Calculated properties

Task: estimate the a mean-field microkinetic model on RPBE//rev-vdW-DF2 (worse than guessing on published processes) result for thermal ALD of Rh on Rh(111) from RhF6, then HI, then H2 (doses: 10 Pa for 2 s then 100 Pa for 10 s then 100 Pa for 10 s, with 5 s purges) (remark: this model missed its lab check; saturation is unsure, as dense layers rebuild the surface; self-limited growth).
Answer: net Rh deposition per ALD cycle at 300 °C 0.39 atoms/nm²